Computed values

| Formula | Symmetry | Theory | Remark | Enthalpy of mixing ΔH_mix from the P-3m1 end members Ba2Au and Sr2Au [meV atom⁻¹] |
|---|---|---|---|---|
| BaSrAu | P2/m | DFT (r2SCAN) | doubtful | 4.084 |